Computed values

Task: estimate the RPBE//rev-vdW-DF2 result for Ir(CF3COCHCOCF3)(CO) adsorbed on Ir(100) (hfac: hexafluoroacetylacetonate) (remark: the same calculation in rev-vdW-DF2 missed its lab check; a bond is so stretched that an adsorbate may be little more than its pieces).
Answer: formation energy E_f with respect to solid iridium and gaseous CH4, H2O, HF and H2 12.98 eV

Task: estimate the hybrid DFT (HSE06) result for interstitial H near the Al2O3/InP(001) interface, the InP being In-terminated (9.1 Å into the InP from interface 1, the upper cation-terminated (001) face of InP against Al2O3, bonded to 1 P at charge +1, bonded to 1 In at charge -1, Fermi level at the VBM of InP, against H2 molecules) (remark: one site in one model; its depth differs with its charge; not checked against measurements).
Answer: defect formation energy E_f for q = -1 2.71 eV

Q: What does hybrid DFT (HSE06) give for interstitial C near the interface of amorphous HfO2 on amorphous InGaZn4O7 (4.3 Å into the amorphous HfO2 from interface 1, bonded to 3 O at charge +4, bonded to 1 Hf + 2 O at charge +2, Fermi level at the VBM of amorphous InGaZn4O7, against graphite) (remark: one site in one model; includes a wider rearrangement of the stack; not converged with the cell's size; not checked against measurements)?
A: The defect formation energy E_f for q = +4 is -9.36 eV and the defect formation energy E_f for q = +3 is -5.24 eV.

Q: What does r2SCAN+rVV10//rev-vdW-DF2 give for silicon adatom on silicon-precovered ruthenium (0001) (11.8 × 10¹⁴ preadsorbed atoms/cm²) (1.02 nm² cell) (remark: the same calculation in rev-vdW-DF2 missed its lab check on clean surfaces; the layer has a lower arrangement that the search missed)?
A: The formation energy (reference species: SiH4(g), H2(g)) is -0.89 eV and the change in adsorbate binding energy from the clean surface (positive = weakened, negative = strengthened) is 0.41 eV.

Q: What does RPBE//rev-vdW-DF2 give for Al(N(CH3)2) adspecies on the (110) surface of Al/Ru-terminated RuAl (remark: the same calculation in rev-vdW-DF2 missed its lab check)?
A: The formation energy w.r.t. Al(s) + CH4(g) + NH3(g) + H2(g) is 0.86 eV.

Task: estimate the DD-PBE0 result for fluorine incorporated in place of oxygen in the amorphous InGaZnO4 network (at an O site originally bonded to Zn at 1.96 Å, In at 2.03 Å, In at 2.08 Å, Fermi level at the conduction band minimum, against ½F2 and ½O2) (remark: a learned potential made the glass; not checked against measurements; one site in one model).
Answer: E^f (q = +1) -0.53 eV

Q: What does DFT (r2SCAN) give for interstitial H near the interfaces of ZrO2 on an interfacial SiO2 layer on Si(001) (2.4 Å into the amorphous ZrO2 from interface 2, the first interface of SiO2 with ZrO2, bonded to 1 O at charge +1, bonded to 2 Zr at charge -1, Fermi level at the VBM of Si, against H2 molecules) (remark: one site in one model; not converged with the cell's size; not checked against measurements)?
A: The defect formation energy E_f for q = +1 is -0.29 eV.

Q: What does optB88-vdW//rev-vdW-DF2 give for COOH on Mo(321) with 5.4 preadsorbed I atoms per nm² (1.11 nm² cell) (remark: the same calculation in rev-vdW-DF2 missed its lab check on clean surfaces)?
A: The formation energy taking H2O(g), CH4(g) and H2(g) as reference states is 1.37 eV and the change in adsorbate binding energy from the clean surface (positive = weakened, negative = strengthened) is 1.05 eV.